DFT results

With HSE06 on r²SCAN geometries, we obtain for an In atom (bonded to 5 O at 2.05 to 2.59 Å) in a-InGaZnO₄ (low density, 5.53 g/cc) (defect-free, quenched sample 8) (remark: such values missed their lab check, which had only other elements; a learned potential made the glass; the sign means little, as η is near 1) a quadrupole coupling C_Q of ¹¹⁵In of -295 MHz. With LAK on r²SCAN geometries, we obtain for an In atom (bonded to 5 O; 3.52 Å from the defect) at an O vacancy holding one H (charge -1; as H on metal; the missing O was bonded to 3 In; nearest metals In at 1.5 Å, In at 2.2 Å, Ga at 2.5 Å, In at 2.7 Å and In at 3.5 Å) in amorphous In-Ga-Zn oxide (In:Ga:Zn = 3:1:2) (remark: such values missed their lab check, which had only other elements; a learned potential made the glass; it may ionize in a larger cell; metals trap two of the electrons, and in HSE06 such forms are almost never as stable as charge +1; includes a lasting rearrangement of the glass) a quadrupole coupling C_Q of ¹¹⁵In of -169 MHz.